Computed values

According to PBEsol, rock-salt MgO with 1 Zr and 2 Li on Mg sites in a 16-formula-unit supercell (lowest arrangement found, stress-free, space group Cm, pseudocubic axes a ≤ b ≤ c) (remark: not checked against measurements; includes local shifts around the defects) has a mean polar displacement of Mg along a of 0.004 Å, a mean polar displacement of Mg along b of 0.000 Å, a mean polar displacement of Mg along c of 0.005 Å and an ionic polarization from formal charges of 0.9 μC/cm².